1. Ni5BiTe2 (#139): r²SCAN+rVV10 DOS within ~0.2 eV of E_F 0.678 states/eV per atom
2. MoFeIr2 (#119): DFT-PBEsol bulk modulus B_0 343 GPa
3. MgHg2Zn2S5 (#119): DFT-PBEsol elastic stiffness c13 58.41 GPa, elastic stiffness c33 85.67 GPa, elastic stiffness c44 30.49 GPa, Poisson's ratio (Voigt–Reuss–Hill average) 0.353, longitudinal wave velocity of the polycrystalline aggregate 4.215 km/s, transverse sound velocity v_t of the polycrystalline aggregate 2.011 km/s
4. La2YRh3C6 (#5): DFT-r2SCAN ρ 7.129 g/cc, ⟨d_NN⟩ 1.887 Å, lattice parameter along the a axis 8.834 Å, cell parameter along the b axis 6.638 Å, unit-cell parameter c 5.975 Å, angle between the a and c axes of the conventional cell 96.38 °
5. MoTe2 (molybdenum(IV) telluride) (#187), (0001) biaxial strain, ε = +1%: rev-vdW-DF2 energy relative to the unstrained structure 2.242 meV per atom, average of the two in-plane principal stresses (tension taken as positive) 1.312 GPa
6. Ca3SnF2 (#63), (001) biaxial strain, ε = -0.8%: DFT-r2SCAN energy relative to the unstrained structure 0.739 meV per atom, average of the two in-plane principal stresses (tension taken as positive) -0.656 GPa
7. NaLi3O2 (#115): PET-MAD-S 1.6+D3(BJ) (machine-learned potential) volume 9 Å³ per atom
8. AgGaSn2 (#123): DFT-HSE06 (remark: doubtful: it includes the strain energy of another functional's geometry) formation energy from the elements 0.1 eV atom⁻¹